Simulation summary

Compound & Symmetry & Case & Functional & Work function Φ [eV] \\
\hline
WGe$_{2}$(100) slab & I4/mmm & slab thickness = 10.0 Å & DFT (PBE) & 4.7 \\
SnCSi$_{6}$(11-20) slab & R3m & slab thickness = 11.2 Å & DFT (PBEsol) & 4.2 \\